Task: estimate the ωB97X-D3(BJ) result for gaseous Ni(OH)(dmap)⁺ (doublet, cation of: (1-dimethylamino-2-propoxo)(hydroxo)nickel).
Answer: zero point energy (ZPE) 5.166 eV

Task: estimate the ωB97X-D3(BJ) result for gaseous MnCp(CO)(N2)⁻ (doublet, anion of: carbonyl(cyclopentadienyl)(dinitrogen)manganese).
Answer: zero point energy (ZPE) 2.714 eV